compound; space group; case; theory; result
Cu4PtCo(10-10); P-3m1; t_film = 6.7 Å; r2SCAN; work function 4.75 eV
Y2FeGa6; Fm-3m; -; r2SCAN; lowest optical phonon at the zone centre (negative if imaginary) 89.64 cm⁻¹